Formula; Theory; Shortest distance across [Å]; Interface dipole [eV]
Fm-3m Ag(111) on Fm-3m Mg2Si(111); r2SCAN+rVV10; 2.58; 1.45